First-principles data

Task: estimate the HSE06+D3(BJ) result for HfTi<sub>2</sub>Te<sub>2</sub>Se<sub>4</sub> [C2/c, monoclinic] (remark: doubtful: it includes the strain energy of another functional's geometry).
Answer: formation energy -1.2 eV per atom

Task: estimate the DFT (LDA) result for SrCaAl<sub>2</sub>O<sub>5</sub> [Cm, monoclinic] (remark: doubtful: it includes the strain energy of another functional's geometry).
Answer: formation energy -3.4 eV per atom

Q: What does rSCAN give for Cs2In2As2O [C2/m] (remark: doubtful: it includes the strain energy of another functional's geometry)?
A: The formation energy is -0.9 eV per atom.

Q: What does DFT (r2SCAN) give for Zr5Ta3C4 [Cm]?
A: The formation energy is -0.7 eV per atom.

Q: What does BEEF-vdW give for Ba<sub>2</sub>Pt<sub>2</sub>In [C2/c, monoclinic] (remark: doubtful: it includes the strain energy of another functional's geometry)?
A: The formation energy is -0.8 eV per atom.

Q: What does DFT-PBEsol give for CaMgV<sub>4</sub>O<sub>10</sub> [Amm2, orthorhombic]?
A: The formation energy is -2.5 eV per atom.

Q: What does hybrid DFT (HSE06) give for KCrS<sub>2</sub> [P-3m1, trigonal]?
A: The formation energy is -1.2 eV per atom.

Task: estimate the DFT (r2SCAN) result for Sr<sub>2</sub>PdTeO<sub>6</sub> [C2/m, monoclinic].
Answer: formation energy -2.0 eV per atom